According to PBEsol, monoclinic Cd₃PCl₃ (Pm) has a calculated min. direct gap of 1.149 eV.
At the r2SCAN level, tetragonal ordered Ge₀.₅Si₀.₅O₂ (I-4) (on the lattice of SnSiO4) shows a calculated min. direct gap of 5.106 eV.
According to PBEsol, monoclinic MgB₂SeS₃ (Cm) has a calculated min. direct gap of 1.934 eV.
At the HSE06+D3(BJ) level, 1T-hafnium(IV) sulfide (-1.5% uniaxial strain along [11-20]) shows a calculated min. direct gap of 2.728 eV.